[DFT (r2SCAN)] AgAl2Ni (P4/mmm): Ni 3d orbital occupancy per atom = 9.0, mean energy of the filled nickel 3d states measured from the Fermi level = -2.57 eV, Ag 4d orbital occupancy per atom = 9.7, mean energy of the filled silver 4d states measured from the Fermi level = -6.16 eV, Al 3p orbital occupancy per atom = 2.5, mean energy of the filled aluminum 3p states measured from the Fermi level = -4.54 eV
[DFT (r2SCAN)] AuGa3Zr2 (Fmmm): Ga 4p orbital occupancy per atom = 2.4, mean energy of the filled gallium 4p states measured from the Fermi level = -3.67 eV
[DFT (r2SCAN)] Ti5TaN6 (C2/m): Ti 3d orbital occupancy per atom = 2.5, mean energy of the filled titanium 3d states measured from the Fermi level = -4.02 eV, Ta 5d orbital occupancy per atom = 3.1, mean energy of the filled tantalum 5d states measured from the Fermi level = -5.07 eV, N 2p orbital occupancy per atom = 4.2, mean energy of the filled nitrogen 2p states measured from the Fermi level = -5.84 eV
[DFT (r2SCAN)] Li4CuZnGa2 (P-4m2): Ga 4p orbital occupancy per atom = 3.2, mean energy of the filled gallium 4p states measured from the Fermi level = -2.13 eV
[DFT (r2SCAN)] Pt6SnV (P4/mmm): V 3d orbital occupancy per atom = 3.7, mean energy of the filled vanadium 3d states measured from the Fermi level = -2.51 eV, Pt 5d orbital occupancy per atom = 9.0, mean energy of the filled platinum 5d states measured from the Fermi level = -3.75 eV, Sn 5s orbital occupancy per atom = 1.4, mean energy of the filled tin 5s states measured from the Fermi level = -8.45 eV
[DFT (r2SCAN)] Ti3Rh2Zn (P4/mmm): Ti 3d orbital occupancy per atom = 2.9, mean energy of the filled titanium 3d states measured from the Fermi level = -2.35 eV, Rh 4d orbital occupancy per atom = 8.3, mean energy of the filled rhodium 4d states measured from the Fermi level = -3.58 eV, Zn 3d orbital occupancy per atom = 9.9, mean energy of the filled zinc 3d states measured from the Fermi level = -7.53 eV
[DFT (r2SCAN)] Gd3AlVS7 (P63): Gd 5d orbital occupancy per atom = 1.8, Gd 4f orbital occupancy per atom = 7.1, occupied Gd 4f band center relative to the valence band maximum = -5.56 eV, Al 3p orbital occupancy per atom = 1.6, V 3d orbital occupancy per atom = 3.8, occupied V 3d band center relative to the valence band maximum = -1.43 eV
[DFT (r2SCAN)] AlSbO4 (Cmmm): Al 3p orbital occupancy per atom = 0.7, occupied Al 3p band center relative to the valence band maximum = -4.25 eV, Sb 5s orbital occupancy per atom = 0.7, occupied Sb 5s band center relative to the valence band maximum = -8.81 eV, Sb 5p orbital occupancy per atom = 1.1, occupied Sb 5p band center relative to the valence band maximum = -5.36 eV
[DFT (r2SCAN)] Cr2Ir9Mn (P-1): Cr 3d orbital occupancy per atom = 5.0, mean energy of the filled chromium 3d states measured from the Fermi level = -2.35 eV, Mn 3d orbital occupancy per atom = 5.6, mean energy of the filled manganese 3d states measured from the Fermi level = -2.97 eV, Ir 5d orbital occupancy per atom = 7.9, mean energy of the filled iridium 5d states measured from the Fermi level = -3.76 eV
[DFT (r2SCAN)] Cu3MoZr4 (P4/mmm): Zr 4d orbital occupancy per atom = 3.2, mean energy of the filled zirconium 4d states measured from the Fermi level = -1.90 eV, Mo 4d orbital occupancy per atom = 5.5, mean energy of the filled molybdenum 4d states measured from the Fermi level = -1.57 eV, Cu 3d orbital occupancy per atom = 9.6, mean energy of the filled copper 3d states measured from the Fermi level = -3.30 eV
[DFT (r2SCAN)] Al16Zn13 (I-43m): Zn 3d orbital occupancy per atom = 9.9, mean energy of the filled zinc 3d states measured from the Fermi level = -7.89 eV, Al 3p orbital occupancy per atom = 2.6, mean energy of the filled aluminum 3p states measured from the Fermi level = -4.35 eV
[DFT (r2SCAN)] Co3IrLa2Si4 (P-4m2): La 5d orbital occupancy per atom = 2.3, mean energy of the filled lanthanum 5d states measured from the Fermi level = -2.97 eV, La 4f orbital occupancy per atom = 0.2, mean energy of the filled lanthanum 4f states measured from the Fermi level = -2.12 eV, Co 3d orbital occupancy per atom = 7.9, mean energy of the filled cobalt 3d states measured from the Fermi level = -2.02 eV
[DFT (r2SCAN)] ordered HfAs0.5P0.5 (R3m): Hf 5d orbital occupancy per atom = 3.1, mean energy of the filled hafnium 5d states measured from the Fermi level = -3.53 eV, As 4s orbital occupancy per atom = 1.5, mean energy of the filled arsenic 4s states measured from the Fermi level = -11.65 eV, As 4p orbital occupancy per atom = 3.8, mean energy of the filled arsenic 4p states measured from the Fermi level = -3.61 eV
[DFT (r2SCAN)] As2CaFeMn (I-4m2): As 4p orbital occupancy per atom = 4.4, mean energy of the filled arsenic 4p states measured from the Fermi level = -3.33 eV
[DFT (r2SCAN)] Ca2MnPd4As3 (P-4m2): Mn 3d orbital occupancy per atom = 5.4, mean energy of the filled manganese 3d states measured from the Fermi level = -3.54 eV, Pd 4d orbital occupancy per atom = 9.3, mean energy of the filled palladium 4d states measured from the Fermi level = -3.49 eV, As 4s orbital occupancy per atom = 1.7, mean energy of the filled arsenic 4s states measured from the Fermi level = -11.63 eV
[DFT (r2SCAN)] SbSc7 (Fm-3m): Sc 3d orbital occupancy per atom = 1.9, mean energy of the filled scandium 3d states measured from the Fermi level = -0.96 eV, Sb 5s orbital occupancy per atom = 1.6, mean energy of the filled antimony 5s states measured from the Fermi level = -10.01 eV, Sb 5p orbital occupancy per atom = 4.0, mean energy of the filled antimony 5p states measured from the Fermi level = -3.43 eV
[DFT (r2SCAN)] Ag2La3Ni7 (R-3m): Ag 4d orbital occupancy per atom = 9.7, mean energy of the filled silver 4d states measured from the Fermi level = -5.64 eV
[DFT (r2SCAN)] AgY3 (Pnma): Y 4d orbital occupancy per atom = 2.1, mean energy of the filled yttrium 4d states measured from the Fermi level = -1.10 eV, Ag 4d orbital occupancy per atom = 9.7, mean energy of the filled silver 4d states measured from the Fermi level = -5.34 eV
[r²SCAN+rVV10] CsKPdBr4 (Pmmm): Cs 5p orbital occupancy per atom = 6.0, occupied Cs 5p band center relative to the valence band maximum = -7.01 eV, K 3p orbital occupancy per atom = 6.0, occupied K 3p band center relative to the valence band maximum = -12.38 eV, Pd 4d orbital occupancy per atom = 8.9, occupied Pd 4d band center relative to the valence band maximum = -1.45 eV
[DFT (r2SCAN)] Co5PtS8 (F-43m): Co 3d orbital occupancy per atom = 7.6, mean energy of the filled cobalt 3d states measured from the Fermi level = -2.07 eV, Pt 5d orbital occupancy per atom = 8.6, mean energy of the filled platinum 5d states measured from the Fermi level = -3.48 eV, S 3p orbital occupancy per atom = 4.5, mean energy of the filled sulfur 3p states measured from the Fermi level = -4.39 eV
[DFT (r2SCAN)] Rh2SbSnSr (P4/nmm): Sb 5s orbital occupancy per atom = 1.6, mean energy of the filled antimony 5s states measured from the Fermi level = -10.23 eV, Sb 5p orbital occupancy per atom = 3.6, mean energy of the filled antimony 5p states measured from the Fermi level = -3.79 eV
[DFT (r2SCAN)] IrNbTi2 (Ama2): Ti 3d orbital occupancy per atom = 2.9, mean energy of the filled titanium 3d states measured from the Fermi level = -1.46 eV, Nb 4d orbital occupancy per atom = 4.4, mean energy of the filled niobium 4d states measured from the Fermi level = -2.01 eV, Ir 5d orbital occupancy per atom = 7.9, mean energy of the filled iridium 5d states measured from the Fermi level = -3.22 eV
[DFT (r2SCAN)] AsAu2BiNa4 (Amm2): As 4s orbital occupancy per atom = 1.8, occupied As 4s band center relative to the valence band maximum = -10.36 eV, As 4p orbital occupancy per atom = 4.3, occupied As 4p band center relative to the valence band maximum = -2.07 eV
[r²SCAN+rVV10] Fr2H2Po (C2/c): H 1s orbital occupancy per atom = 1.0, occupied H 1s band center relative to the valence band maximum = -7.47 eV, Po 6p orbital occupancy per atom = 5.3, occupied Po 6p band center relative to the valence band maximum = -0.34 eV
[r²SCAN+U] AsCa2FeO6 (P4mm): O 2p orbital occupancy per atom = 5.2, occupied O 2p band center relative to the valence band maximum = -2.84 eV
[r²SCAN+rVV10] AuHS (Aem2): Au 5d orbital occupancy per atom = 9.6, occupied Au 5d band center relative to the valence band maximum = -3.66 eV, H 1s orbital occupancy per atom = 0.6, occupied H 1s band center relative to the valence band maximum = -6.73 eV, S 3p orbital occupancy per atom = 4.5, occupied S 3p band center relative to the valence band maximum = -4.70 eV
[r²SCAN+rVV10] C2H5N2Cl (Cmc2_1): C 2p orbital occupancy per atom = 2.5, occupied C 2p band center relative to the valence band maximum = -4.87 eV, H 1s orbital occupancy per atom = 0.5, occupied H 1s band center relative to the valence band maximum = -6.06 eV, N 2p orbital occupancy per atom = 3.7, occupied N 2p band center relative to the valence band maximum = -4.86 eV
[r²SCAN+rVV10] C10H12AgN5O3 (C2/c): Ag 4d orbital occupancy per atom = 9.8, occupied Ag 4d band center relative to the valence band maximum = -2.11 eV, C 2p orbital occupancy per atom = 2.8, occupied C 2p band center relative to the valence band maximum = -5.42 eV, O 2p orbital occupancy per atom = 4.5, occupied O 2p band center relative to the valence band maximum = -4.11 eV
[DFT (r2SCAN)] Sr2AgAl3Ge4 (P-4m2): Ag 4d orbital occupancy per atom = 9.8, mean energy of the filled silver 4d states measured from the Fermi level = -5.27 eV, Al 3p orbital occupancy per atom = 2.1, mean energy of the filled aluminum 3p states measured from the Fermi level = -4.59 eV, Ge 4s orbital occupancy per atom = 1.4, mean energy of the filled germanium 4s states measured from the Fermi level = -8.82 eV
[r²SCAN+U] CaF6MnRb2 (Fm-3m): Rb 4p orbital occupancy per atom = 6.0, occupied Rb 4p band center relative to the valence band maximum = -9.95 eV, Mn 3d orbital occupancy per atom = 5.1, occupied Mn 3d band center relative to the valence band maximum = -1.67 eV, F 2p orbital occupancy per atom = 5.8, occupied F 2p band center relative to the valence band maximum = -3.99 eV
[DFT (r2SCAN)] CaGaIn (P6_3mc): Ga 4p orbital occupancy per atom = 2.6, mean energy of the filled gallium 4p states measured from the Fermi level = -2.80 eV
[DFT (r2SCAN)] Pd4Se (Fdd2): Pd 4d orbital occupancy per atom = 9.3, mean energy of the filled palladium 4d states measured from the Fermi level = -2.53 eV, Se 4p orbital occupancy per atom = 4.1, mean energy of the filled selenium 4p states measured from the Fermi level = -5.77 eV